Compound, Symmetry, Theory, Mean atomic volume [Å³/atom]
trigonal GaBiAu2O4, P-3m1, DFT-PBEsol, 14.4